A niobium dopant on a zirconium site next to a zirconium vacancy in monoclinic zirconium dioxide (in the q = -3 charge state) was studied in r²SCAN (remark: such values missed their lab check), where its initial-state O 1s core-level binding energy shift relative to the pristine crystal for an atom 3.2 Å from the defect center equals -1.04 eV, its initial-state O 1s core-level binding energy shift relative to the pristine crystal for an atom 3.3 Å from the defect center equals -0.63 eV, its initial-state O 1s ΔBE referenced to the defect-free host (1 atom, distance to defect center 3.5 Å, algebraic minimum over 2 nonequivalent sites at that distance) equals -1.10 eV, its initial-state O 1s core-level binding energy shift relative to the pristine crystal for an atom 3.5 Å from the defect center (higher value of 2 inequivalent site types at that distance) equals -0.52 eV, its initial-state O 1s core-level binding energy shift relative to the pristine crystal for an atom 3.9 Å from the defect center equals -0.44 eV and its initial-state O 1s core-level binding energy shift relative to the pristine crystal for an atom 4.0 Å from the defect center equals -1.11 eV.
Within r²SCAN, a hafnium dopant on an aluminum site next to an oxygen vacancy in sapphire (aluminum oxide) (in the q = -3 charge state) (remark: such values missed their lab check) is found to have an initial-state O 1s core-level binding energy shift relative to the pristine crystal for an atom 2.3 Å from the defect center of -1.87 eV, an initial-state O 1s ΔBE referenced to the defect-free host (1 atom, distance to defect center 2.4 Å, algebraic minimum over 2 nonequivalent sites at that distance) of -2.12 eV, an initial-state O 1s core-level binding energy shift relative to the pristine crystal for an atom 2.4 Å from the defect center (higher value of 2 inequivalent site types at that distance) of -1.89 eV, an initial-state O 1s core-level binding energy shift relative to the pristine crystal for an atom 2.5 Å from the defect center of -1.67 eV, an initial-state O 1s core-level binding energy shift relative to the pristine crystal for an atom 3.0 Å from the defect center of -1.68 eV and an initial-state O 1s core-level binding energy shift relative to the pristine crystal for an atom 3.1 Å from the defect center of -1.63 eV.